r²SCAN gives La12Co6Ag [Im-3] a magnetization M of 0.04 Bohr magnetons per atom.